amorphous (ZrO2)0.369(HfO2)0.302(Y2O3)0.117(TiO2)0.212 / r²SCAN+rVV10 (remark: a learned potential made the glass; this method failed its lab check; its conductivities tend to be low) / Allen–Feldman thermal conductivity κAF at T = 100 K 0.434 W/(m·K) / Allen–Feldman thermal conductivity κAF at T = 150 K 0.619 W/(m·K) / Allen–Feldman thermal conductivity κAF at T = 200 K 0.756 W/(m·K) / Allen–Feldman thermal conductivity κAF at T = 250 K 0.853 W/(m·K) / Allen–Feldman thermal conductivity κAF at T = 400 K 1.01 W/(m·K) / Allen–Feldman thermal conductivity κAF at T = 500 K 1.05 W/(m·K)
amorphous 12.2Y2O3-22Al2O3-65.8SiO2 (mol%) / r²SCAN+rVV10 (remark: a learned potential made the glass; this method failed its lab check; its conductivities tend to be low) / Allen–Feldman thermal conductivity κAF at T = 600 K 1.05 W/(m·K)
amorphous Si21S58Se21 / r²SCAN+rVV10 (remark: a learned potential made the glass; this method failed its lab check; its conductivities tend to be low) / Allen–Feldman thermal conductivity κAF at T = 100 K 0.132 W/(m·K) / Allen–Feldman thermal conductivity κAF at T = 150 K 0.146 W/(m·K) / Allen–Feldman thermal conductivity κAF at T = 200 K 0.154 W/(m·K) / Allen–Feldman thermal conductivity κAF at T = 250 K 0.160 W/(m·K) / Allen–Feldman thermal conductivity κAF at T = 400 K 0.168 W/(m·K) / Allen–Feldman thermal conductivity κAF at T = 500 K 0.170 W/(m·K)
amorphous Ge44Sb20S36 / r²SCAN+rVV10 (remark: a learned potential made the glass; this method failed its lab check; its conductivities tend to be low) / Allen–Feldman thermal conductivity κAF at T = 600 K 0.214 W/(m·K)
amorphous (Ta2O5)0.514(Al2O3)0.234(La2O3)0.121(SiO2)0.131 / r²SCAN+rVV10 (remark: a learned potential made the glass; this method failed its lab check; its conductivities tend to be low) / Allen–Feldman thermal conductivity κAF at T = 100 K 0.357 W/(m·K) / Allen–Feldman thermal conductivity κAF at T = 150 K 0.486 W/(m·K) / Allen–Feldman thermal conductivity κAF at T = 200 K 0.579 W/(m·K) / Allen–Feldman thermal conductivity κAF at T = 250 K 0.649 W/(m·K) / Allen–Feldman thermal conductivity κAF at T = 400 K 0.769 W/(m·K) / Allen–Feldman thermal conductivity κAF at T = 500 K 0.809 W/(m·K)
amorphous (SiO2)0.659(Y2O3)0.156(ZrO2)0.185 / r²SCAN+rVV10 (remark: a learned potential made the glass; this method failed its lab check; its conductivities tend to be low) / Allen–Feldman thermal conductivity κAF at T = 100 K 0.393 W/(m·K) / Allen–Feldman thermal conductivity κAF at T = 150 K 0.526 W/(m·K) / Allen–Feldman thermal conductivity κAF at T = 200 K 0.617 W/(m·K) / Allen–Feldman thermal conductivity κAF at T = 250 K 0.681 W/(m·K) / Allen–Feldman thermal conductivity κAF at T = 400 K 0.794 W/(m·K) / Allen–Feldman thermal conductivity κAF at T = 500 K 0.835 W/(m·K)
amorphous Si23Sb5S62Te10 / r²SCAN+rVV10 (remark: a learned potential made the glass; this method failed its lab check; its conductivities tend to be low) / Allen–Feldman thermal conductivity κAF at T = 100 K 0.135 W/(m·K) / Allen–Feldman thermal conductivity κAF at T = 150 K 0.150 W/(m·K) / Allen–Feldman thermal conductivity κAF at T = 200 K 0.159 W/(m·K) / Allen–Feldman thermal conductivity κAF at T = 250 K 0.164 W/(m·K) / Allen–Feldman thermal conductivity κAF at T = 400 K 0.172 W/(m·K) / Allen–Feldman thermal conductivity κAF at T = 500 K 0.174 W/(m·K)
amorphous In31Sn27Ga23Zn19 oxide / r²SCAN+rVV10 (remark: a learned potential made the glass; this method failed its lab check; its conductivities tend to be low) / Allen–Feldman thermal conductivity κAF at T = 600 K 0.913 W/(m·K)
amorphous Si60H30C10 (ρ = 1.992 g/cm³) / r²SCAN+rVV10 (remark: a learned potential made the glass; the alloy has partly unmixed; this method failed its lab check; its conductivities tend to be low) / Allen–Feldman thermal conductivity κAF at T = 100 K 0.342 W/(m·K) / Allen–Feldman thermal conductivity κAF at T = 150 K 0.440 W/(m·K) / Allen–Feldman thermal conductivity κAF at T = 200 K 0.495 W/(m·K) / Allen–Feldman thermal conductivity κAF at T = 250 K 0.527 W/(m·K) / Allen–Feldman thermal conductivity κAF at T = 400 K 0.570 W/(m·K) / Allen–Feldman thermal conductivity κAF at T = 500 K 0.582 W/(m·K)
amorphous Ge33Te29Se7S31 / r²SCAN+rVV10 (remark: a learned potential made the glass; this method failed its lab check; its conductivities tend to be low) / Allen–Feldman thermal conductivity κAF at T = 100 K 0.129 W/(m·K) / Allen–Feldman thermal conductivity κAF at T = 150 K 0.138 W/(m·K) / Allen–Feldman thermal conductivity κAF at T = 200 K 0.142 W/(m·K) / Allen–Feldman thermal conductivity κAF at T = 250 K 0.144 W/(m·K) / Allen–Feldman thermal conductivity κAF at T = 400 K 0.147 W/(m·K) / Allen–Feldman thermal conductivity κAF at T = 500 K 0.148 W/(m·K)
amorphous (HfO2)0.872(MgO)0.103(La2O3)0.026 / r²SCAN+rVV10 (remark: a learned potential made the glass; this method failed its lab check; its conductivities tend to be low) / Allen–Feldman thermal conductivity κAF at T = 600 K 0.992 W/(m·K)
amorphous Si38As29Se33 / r²SCAN+rVV10 (remark: a learned potential made the glass; this method failed its lab check; its conductivities tend to be low) / Allen–Feldman thermal conductivity κAF at T = 600 K 0.184 W/(m·K)
amorphous (SiO2)0.612(Al2O3)0.093(GeO2)0.175(ZrO2)0.12 / r²SCAN+rVV10 (remark: a learned potential made the glass; this method failed its lab check; its conductivities tend to be low) / Allen–Feldman thermal conductivity κAF at T = 100 K 0.423 W/(m·K) / Allen–Feldman thermal conductivity κAF at T = 150 K 0.572 W/(m·K) / Allen–Feldman thermal conductivity κAF at T = 200 K 0.672 W/(m·K) / Allen–Feldman thermal conductivity κAF at T = 250 K 0.744 W/(m·K) / Allen–Feldman thermal conductivity κAF at T = 400 K 0.872 W/(m·K) / Allen–Feldman thermal conductivity κAF at T = 500 K 0.918 W/(m·K)
amorphous Ge30As34Te36 / r²SCAN+rVV10 (remark: a learned potential made the glass; this method failed its lab check; its conductivities tend to be low) / Allen–Feldman thermal conductivity κAF at T = 100 K 0.139 W/(m·K) / Allen–Feldman thermal conductivity κAF at T = 150 K 0.146 W/(m·K) / Allen–Feldman thermal conductivity κAF at T = 200 K 0.149 W/(m·K) / Allen–Feldman thermal conductivity κAF at T = 250 K 0.151 W/(m·K) / Allen–Feldman thermal conductivity κAF at T = 400 K 0.152 W/(m·K) / Allen–Feldman thermal conductivity κAF at T = 500 K 0.153 W/(m·K)
amorphous (SiO2)0.964(La2O3)0.036 / r²SCAN+rVV10 (remark: a learned potential made the glass; the cells have voids; this method failed its lab check; its conductivities tend to be low) / Allen–Feldman thermal conductivity κAF at T = 600 K 1.05 W/(m·K)
amorphous (HfO2)0.876(Sc2O3)0.124 / r²SCAN+rVV10 (remark: a learned potential made the glass; this method failed its lab check; its conductivities tend to be low) / Allen–Feldman thermal conductivity κAF at T = 600 K 1.00 W/(m·K)
amorphous (ZnO)0.883(In2O3)0.117 / r²SCAN+rVV10 (remark: a learned potential made the glass; this method failed its lab check; its conductivities tend to be low) / Allen–Feldman thermal conductivity κAF at T = 100 K 0.477 W/(m·K) / Allen–Feldman thermal conductivity κAF at T = 150 K 0.608 W/(m·K) / Allen–Feldman thermal conductivity κAF at T = 200 K 0.696 W/(m·K) / Allen–Feldman thermal conductivity κAF at T = 250 K 0.754 W/(m·K) / Allen–Feldman thermal conductivity κAF at T = 400 K 0.840 W/(m·K) / Allen–Feldman thermal conductivity κAF at T = 500 K 0.864 W/(m·K)
amorphous (Al2O3)0.45(B2O3)0.217(SiO2)0.333 / r²SCAN+rVV10 (remark: a learned potential made the glass; this method failed its lab check; its conductivities tend to be low) / Allen–Feldman thermal conductivity κAF at T = 100 K 0.436 W/(m·K) / Allen–Feldman thermal conductivity κAF at T = 150 K 0.639 W/(m·K) / Allen–Feldman thermal conductivity κAF at T = 200 K 0.788 W/(m·K) / Allen–Feldman thermal conductivity κAF at T = 250 K 0.897 W/(m·K) / Allen–Feldman thermal conductivity κAF at T = 400 K 1.08 W/(m·K) / Allen–Feldman thermal conductivity κAF at T = 500 K 1.15 W/(m·K)
amorphous Hf73Y27 oxide / r²SCAN+rVV10 (remark: a learned potential made the glass; this method failed its lab check; its conductivities tend to be low) / Allen–Feldman thermal conductivity κAF at T = 100 K 0.424 W/(m·K) / Allen–Feldman thermal conductivity κAF at T = 150 K 0.582 W/(m·K) / Allen–Feldman thermal conductivity κAF at T = 200 K 0.698 W/(m·K) / Allen–Feldman thermal conductivity κAF at T = 250 K 0.781 W/(m·K) / Allen–Feldman thermal conductivity κAF at T = 400 K 0.912 W/(m·K) / Allen–Feldman thermal conductivity κAF at T = 500 K 0.952 W/(m·K)
amorphous (Al2O3)0.667(MgO)0.233(SrO)0.1 / r²SCAN+rVV10 (remark: a learned potential made the glass; this method failed its lab check; its conductivities tend to be low) / Allen–Feldman thermal conductivity κAF at T = 100 K 0.539 W/(m·K) / Allen–Feldman thermal conductivity κAF at T = 150 K 0.843 W/(m·K) / Allen–Feldman thermal conductivity κAF at T = 200 K 1.07 W/(m·K) / Allen–Feldman thermal conductivity κAF at T = 250 K 1.24 W/(m·K) / Allen–Feldman thermal conductivity κAF at T = 400 K 1.52 W/(m·K) / Allen–Feldman thermal conductivity κAF at T = 500 K 1.61 W/(m·K)
amorphous As19S44Se37 / r²SCAN+rVV10 (remark: a learned potential made the glass; this method failed its lab check; its conductivities tend to be low) / Allen–Feldman thermal conductivity κAF at T = 600 K 0.134 W/(m·K)
amorphous (SiO2)0.583(MgO)0.375(Al2O3)0.042 / r²SCAN+rVV10 (remark: a learned potential made the glass; this method failed its lab check; its conductivities tend to be low) / Allen–Feldman thermal conductivity κAF at T = 100 K 0.474 W/(m·K) / Allen–Feldman thermal conductivity κAF at T = 150 K 0.684 W/(m·K) / Allen–Feldman thermal conductivity κAF at T = 200 K 0.829 W/(m·K) / Allen–Feldman thermal conductivity κAF at T = 250 K 0.931 W/(m·K) / Allen–Feldman thermal conductivity κAF at T = 400 K 1.10 W/(m·K) / Allen–Feldman thermal conductivity κAF at T = 500 K 1.16 W/(m·K)
amorphous C58H42 (at.%, ρ = 2.461 g/cm³) / r²SCAN+rVV10 (remark: a learned potential made the glass; the glass is under strong stress; this method failed its lab check; its conductivities tend to be low) / Allen–Feldman thermal conductivity κAF at T = 100 K 0.405 W/(m·K) / Allen–Feldman thermal conductivity κAF at T = 150 K 0.730 W/(m·K) / Allen–Feldman thermal conductivity κAF at T = 200 K 1.04 W/(m·K) / Allen–Feldman thermal conductivity κAF at T = 250 K 1.32 W/(m·K) / Allen–Feldman thermal conductivity κAF at T = 400 K 1.93 W/(m·K) / Allen–Feldman thermal conductivity κAF at T = 500 K 2.20 W/(m·K)
amorphous (SiO2)0.969(Al2O3)0.031 / r²SCAN+rVV10 (remark: a learned potential made the glass; the cells have voids; this method failed its lab check; its conductivities tend to be low) / Allen–Feldman thermal conductivity κAF at T = 100 K 0.455 W/(m·K) / Allen–Feldman thermal conductivity κAF at T = 150 K 0.640 W/(m·K) / Allen–Feldman thermal conductivity κAF at T = 200 K 0.769 W/(m·K) / Allen–Feldman thermal conductivity κAF at T = 250 K 0.862 W/(m·K) / Allen–Feldman thermal conductivity κAF at T = 400 K 1.03 W/(m·K) / Allen–Feldman thermal conductivity κAF at T = 500 K 1.09 W/(m·K)
amorphous Hf0.88Ba0.12O0.92N0.64 / r²SCAN+rVV10 (remark: a learned potential made the glass; this method failed its lab check; its conductivities tend to be low) / Allen–Feldman thermal conductivity κAF at T = 600 K 0.824 W/(m·K)
amorphous (Ta2O5)0.574(HfO2)0.361(Nb2O5)0.066 / r²SCAN+rVV10 (remark: a learned potential made the glass; this method failed its lab check; its conductivities tend to be low) / Allen–Feldman thermal conductivity κAF at T = 100 K 0.360 W/(m·K) / Allen–Feldman thermal conductivity κAF at T = 150 K 0.480 W/(m·K) / Allen–Feldman thermal conductivity κAF at T = 200 K 0.566 W/(m·K) / Allen–Feldman thermal conductivity κAF at T = 250 K 0.630 W/(m·K) / Allen–Feldman thermal conductivity κAF at T = 400 K 0.742 W/(m·K) / Allen–Feldman thermal conductivity κAF at T = 500 K 0.780 W/(m·K)
amorphous (ZrO2)0.53(SiO2)0.47 / r²SCAN+rVV10 (remark: a learned potential made the glass; this method failed its lab check; its conductivities tend to be low) / Allen–Feldman thermal conductivity κAF at T = 600 K 0.905 W/(m·K)
amorphous Sn10Te90 (at.%) / r²SCAN+rVV10 (remark: a learned potential made the glass; this method failed its lab check; its conductivities tend to be low) / Allen–Feldman thermal conductivity κAF at T = 600 K 0.149 W/(m·K)
amorphous Zn36Sn31In20W13 oxide / r²SCAN+rVV10 (remark: a learned potential made the glass; this method failed its lab check; its conductivities tend to be low) / Allen–Feldman thermal conductivity κAF at T = 100 K 0.410 W/(m·K) / Allen–Feldman thermal conductivity κAF at T = 150 K 0.536 W/(m·K) / Allen–Feldman thermal conductivity κAF at T = 200 K 0.622 W/(m·K) / Allen–Feldman thermal conductivity κAF at T = 250 K 0.682 W/(m·K) / Allen–Feldman thermal conductivity κAF at T = 400 K 0.775 W/(m·K) / Allen–Feldman thermal conductivity κAF at T = 500 K 0.803 W/(m·K)
amorphous Ge20As20Te27Se33 / r²SCAN+rVV10 (remark: a learned potential made the glass; this method failed its lab check; its conductivities tend to be low) / Allen–Feldman thermal conductivity κAF at T = 600 K 0.138 W/(m·K)
amorphous (Al2O3)0.288(Nb2O5)0.227(MgO)0.273(HfO2)0.212 / r²SCAN+rVV10 (remark: a learned potential made the glass; this method failed its lab check; its conductivities tend to be low) / Allen–Feldman thermal conductivity κAF at T = 600 K 1.11 W/(m·K)
amorphous (PbO)0.667(Ta2O5)0.333 / r²SCAN+rVV10 (remark: a learned potential made the glass; this method failed its lab check; its conductivities tend to be low) / Allen–Feldman thermal conductivity κAF at T = 600 K 0.507 W/(m·K)